Task: estimate the PBEsol+DMFT result for cubic Ag1 Ni3 (space group Pm$\bar{3}$m, cubic).
Answer: calculated VBM–CBM gap 0.0 eV

Task: estimate the DD-r²SCANH result for rhombohedral B2 P1 Sb1 (space group R3m, rhombohedral).
Answer: calculated VBM–CBM gap 0.9 eV

Q: What does HSE06 hybrid DFT give for fluorite-type CoSi$_{2}$ (space group Fm$\bar{3}$m, cubic) (+2% biaxial strain in the (111) plane, other dimensions held)?
A: The calculated VBM–CBM gap is 0.0 eV.

Task: estimate the r2SCAN meta-GGA result for tetragonal C1 Hf4 N3 (space group P4/mmm, tetragonal).
Answer: calculated VBM–CBM gap 0.0 eV

Q: What does HSE06 hybrid DFT give for L10 ZnPt (space group P4/mmm) (on the lattice of MnPt)?
A: The calculated VBM–CBM gap is 0.0 eV.

Q: What does HSE06 hybrid DFT give for AgMnInTe3 (space group P1) (-3% biaxial strain in the (100) plane)?
A: The calculated VBM–CBM gap is 1.3 eV.

Q: What does WC give for BaTiN2 (space group P4/nmm)?
A: The calculated VBM–CBM gap is 0.5 eV.

Q: What does DFT (PBEsol) give for rhombohedral Ba1 Lu1 Te2 (space group R$\bar{3}$m, rhombohedral) (on the lattice of BaLaTe2)?
A: The calculated VBM–CBM gap is 0.0 eV.

Q: What does r²SCANh give for rhombohedral Bi2 In1 S4 Tl1 (space group R$\bar{3}$m, rhombohedral) (2 + 2 superlattice)?
A: The calculated VBM–CBM gap is 0.6 eV.

Task: estimate the HSE06 hybrid DFT result for tetragonal As1 Ca1 Mg2 N1 (space group P4/mmm, tetragonal).
Answer: calculated VBM–CBM gap 0.6 eV

Q: What does GW (G0W0@PBE) give for half-Heusler LiZnAs (space group F-43m)?
A: The calculated VBM–CBM gap is 1.4 eV.
Experiment gives it a band gap of 1.51 eV.

Q: What does r2SCAN meta-GGA give for cubic Mn1 Ni7 (space group Fm$\bar{3}$m, cubic) (-2.25% biaxial strain in the (001) plane, other dimensions held)?
A: The calculated VBM–CBM gap is 0.0 eV.

Q: What does HISS+SOC give for orthorhombic Au1 La1 (space group Cmcm, orthorhombic) (on the lattice of LaNi)?
A: The calculated VBM–CBM gap is 0.0 eV.

Q: What does BEEF-vdW give for cubic Cr1 Ni3 S4 (space group P$\bar{4}$3m, cubic)?
A: The calculated VBM–CBM gap is 0.0 eV.

Q: What does HSE06 hybrid DFT give for Ti4InAlC2 (space group P-6m2)?
A: The calculated VBM–CBM gap is 0.0 eV.

Task: estimate the DFT-LDA result for trigonal S5 Te1 Ti2 W1 (space group P3m1, trigonal).
Answer: calculated VBM–CBM gap 0.0 eV